As on the Se site in ordered Cd0.5Hg0.5Se0.25Te0.75 (space group #156) (1 out of 4) was studied in DFT (PBEsol), where its substitution energy equals 1.1 eV.